We ran r2SCAN+D4 on CuSe in F-43m and found that its electronic DOS in a window of about ±0.2 eV centered on the Fermi energy is 0.775 states/eV per atom and its average band velocity magnitude at EF is 5.483 10⁵ m/s.
When AlIn in P4/mmm is calculated with DFT-PBE, the minimum optical phonon frequency ω_min at the Γ point (imaginary modes negative) is 100.4 cm^-1.
We ran DFT-r2SCAN on Hf4ZrN5 in I4/m and found that its computed E_gap is 0.00 eV.
We ran MACE-MPA-0 (machine-learned potential) on In3GaP4 in Amm2 and found that its volume is 25.3 Å^3/atom.
We ran DFT-r2SCAN on InGa2AlO6 in R3 (+3% uniaxial strain along [0001]) (remark: doubtful) and found that its reciprocal of the direction-averaged inverse hole effective mass is 1.536 m_0.
We ran DFT-r2SCAN on HfTiN2 in P-6m2 (remark: doubtful: it includes the strain energy of another functional's geometry) and found that its ΔHf is -1.87 eV/atom.
We ran AM05 on HfRu2N3 in P-3m1 and found that its electronic DOS in a window of about ±0.2 eV centered on the Fermi energy is 0.597 states/eV per atom.
We ran DFT-PBE on InAl3As4 in P-4m2 (on the lattice of GaAl3As4) (remark: without LO-TO splitting) and found that its top zone-centre optical mode is 384 cm^-1.
We ran DFT-PBE on AlZn in Pmma and found that its minimum optical phonon frequency ω_min at the Γ point (imaginary modes negative) is 62.78 cm^-1.
We ran PW91 on MnCo2 in P-3m1 (at 5 GPa) (remark: without LO-TO splitting) and found that its top zone-centre optical mode is 310 cm^-1.
In the lab, unstrained CuAlS2 (chalcopyrite, I-42d) shows a band gap of 3.5 eV. When chalcopyrite CuAlS2 in I-42d (+4.5% uniaxial strain along [100]) is calculated with PW91, the computed Eg (direct) is 1.575 eV.
We ran PBE0@PBE on MgZn2PAs in P3m1 and found that its computed E_gap is 1.49 eV.